Calculated properties

CaGe2O5 [P-1]; AFQMC on cohesion (with the RPA's size correction); E_coh (AFQMC) 5.28 eV atom⁻¹; proportion of the cohesion energy arising from correlation effects 39 %
BaSi6ON8 [Imm2]; r²SCAN; formation enthalpy -1.54 eV atom⁻¹
A15 IrMo3; r²SCAN; crystal density 13.01 g/cm³; energy relative to competing phases 75 meV atom⁻¹; cohesive energy (E_coh) 6.10 eV atom⁻¹; DOS at EF 1.10 per eV per atom
Ba4AsS2 [Cmcm]; r²SCAN; K0 33 GPa
HgMoO4 [C2/c]; r2SCAN+U; net magnetization 0.00 μB per atom
HoTl3S3 [P2_1/m]; r2SCAN+rVV10 (remark: 4f moments left out); net magnetization 0.00 μB per atom
MgFeGaO4 [Imma]; PBEsol+DMFT at 600 K, paramagnetic; largest DMFT instantaneous on-site magnetic moment (z component) 4.75 μB; maximum persistent local moment μ_loc (one Cartesian component, paramagnetic DMFT) 4.73 μB; DMFT band gap in the paramagnetic phase 3.9 eV
Cs4AsH [C2/c]; HSE; formation enthalpy -0.22 eV atom⁻¹
In2NiCa [Cmcm], (041) facet, treated as non-magnetic; r²SCAN; surface energy per unit area 0.92 J m-2
AlCo3Fe2 [P-3m1]; r²SCAN; K0 207 GPa
Mg3Te2S [P3m1]; r2SCAN+rVV10; volume per atom 29.4 A^3/atom
GdLa3O [Pm-3m], (211) facet; r²SCAN; surface energy per unit area 0.89 J m-2
Al2Ru3Si4 [Cmcm], u: 7.2, j: 0.82, double counting: fixed, bands: pbesol, kelvin: 600; PBEsol+DMFT at 600 K with U = 7.2 eV, J = 0.82 eV and a fixed double counting; magnetic-ion character at the poorer band edge in DMFT, set to 0 if gapless or if a wide band determines the gap 0.00 %
hexagonal Ni2Si; PBEsol+DMFT at 600 K with a fixed double counting, paramagnetic; DMFT bandgap Eg in the PM phase 0.0 eV; DMFT mass enhancement 1/Z 1.31; coefficient of the T-linear electronic heat capacity per formula unit in DMFT 5.0 mJ/(mol K²); largest DMFT instantaneous on-site magnetic moment (z component) 0.99 μB; maximum persistent local moment μ_loc (one Cartesian component, paramagnetic DMFT) 0.07 μB; vs expt.: Ni2Si (Pnma): band gap 0 eV (metallic, no gap)
Fe4CoZnO8 [F-43m], transition: Curie; HSE06 fit to orders, Monte Carlo; Curie point from an HSE06 fit to magnetic orderings 194 K; vs expt.: Co0.5Zn0.5Fe2O4 (alloy, Fd-3m): Curie temperature 543 K (ceramic)
V5Ti [C2/m], (11-1) facet; GGA-PBEsol; WF 3.99 eV
RbSbO2 [C2/c]; r²SCAN; formation enthalpy -1.63 eV atom⁻¹
Pt3Fe13 [Amm2]; r2SCAN+DMFT at 600 K with a fixed double counting, paramagnetic; DMFT bandgap Eg in the PM phase 0.0 eV; largest DMFT instantaneous on-site magnetic moment (z component) 2.60 μB; maximum persistent local moment μ_loc (one Cartesian component, paramagnetic DMFT) 2.26 μB
RuLi2O3 [C2/m]; HSE; volume per atom 9.0 A^3/atom
LiUO2(PO4)·4H2O [P4/n]; HSE; calculated Eg^dir 4.86 eV
Ca2SrO3 [P-3m1]; r²SCAN; shear modulus of elasticity 72 GPa; Young's modulus 176 GPa
Ni3Sr4O9 [P321]; r²SCAN; formation enthalpy -2.13 eV atom⁻¹
BePt2Fe [P4/mmm]; r²SCAN; formation enthalpy -0.57 eV atom⁻¹
TlBi2F7 [Cmmm]; HSE; calculated energy gap 4.96 eV